{"formula": "Mg4Pd3Cu", "sg": "Pmmm", "xc": "r²SCAN", "V/N [A^3/atom]": 15.6}